Task: estimate the RPBE result for Ni4TiSiO8 (No. 216).
Answer: orientationally averaged effective hole mass (harmonic average) 1.604 mₑ and maximum atom-resolved spin moment 1.561 Bohr magnetons